Calculated properties

## Hg7 Rb2 S8 in P-3m1
r2SCAN+rVV10 results
net magnetization: 0.00 μ_B/atom

## C1 Hf1 N1 Ta1 in R3m
r²SCAN results
net magnetization: 0.00 μ_B/atom

## Hf2IrAl3 in P63/mmc
PBEsol results
net magnetization: 0.00 μ_B/atom

## stishovite (silicon(IV) oxide)
r2SCAN+U results
net magnetization: 0.00 μ_B/atom

## Al1 I2 La2 in P-3m1
r²SCAN results
net magnetization: 0.00 μ_B/atom

## As1 B3 Ca1 Cu1 in I4/mmm
r²SCAN results
net magnetization: 0.00 μ_B/atom

## orthorhombic barium carbonate in Pnma
r²SCAN results
net magnetization: 0.00 μ_B/atom

## alpha-Ti in P63/mmc
r²SCAN results
net magnetization: 0.00 μ_B/atom

## In3 La4 in I4/mmm
r²SCAN results
remark: the magnetic order is undecided
net magnetization: 0.29 μ_B/atom

## Ag1 Bi1 Na2 in Cmcm
r2SCAN+rVV10 results
net magnetization: 0.00 μ_B/atom

## NaAlSb4 in Pnma
r2SCAN+rVV10 results
net magnetization: 0.00 μ_B/atom

## B1 F1 O4 S1 in R3
r²SCAN results
net magnetization: 0.00 μ_B/atom

## Cu6 Hf1 I1 Ta1 Te7 in R3m
r2SCAN+rVV10 results
net magnetization: 0.00 μ_B/atom

## Au2Sn in P-3m1
r2SCAN+rVV10 results
net magnetization: 0.00 μ_B/atom

## Au1 Ba2 P1 in Pmc2_1
r2SCAN+rVV10 results
net magnetization: 0.00 μ_B/atom

## Al1 Li1 Si2 Sr2 in Ibam
PBEsol results
net magnetization: 0.00 μ_B/atom

## Mn1 O6 Pt1 Rh2 in R3
r2SCAN+U results
net magnetization: 0.00 μ_B/atom

## Cs1 Na1 Sb2 Sn2 in P3m1
r2SCAN+rVV10 results
net magnetization: 0.00 μ_B/atom

## KCaBrCl4 in Pnma
HSEsol results
net magnetization: 0.00 μ_B/atom

## In4 Mo1 Se10 Ta4 in R3m
rev-vdW-DF2 results
net magnetization: 0.00 μ_B/atom

## As1 Cu1 La1 in P6_3/mmc
r2SCAN+rVV10 results
net magnetization: 0.00 μ_B/atom

## Bi2 Mo3 Te3 in C2/m
r2SCAN+rVV10 results
net magnetization: 0.00 μ_B/atom

## Ga2Al3Sb3Te3 in P1
r2SCAN+rVV10 results
net magnetization: 0.00 μ_B/atom

## Ba15 O14 in P-3m1
optB86b-vdW results
net magnetization: 0.00 μ_B/atom